Calculated properties

Fe4Co3MnB4 (No. 38) / PET-OMat-S (machine-learned potential) / shear modulus (Hill average): 118.9 GPa / Young's modulus (Hill average): 304.6 GPa / Poisson's ratio (Hill average): 0.281 / longitudinal speed of sound in a polycrystal: 7.127 km/s / transverse speed of sound in a polycrystal: 3.933 km/s / elastic Debye temperature: 627.9 K
GdCoPbSi2 (No. 39), at 2.5 gigapascals / DFT-PBEsol / density of states within about 0.2 eV of the Fermi level: 0.441 states/eV per atom / spin polarisation near the Fermi level: -8.41 % / largest spin moment on one atom: 6.910 μB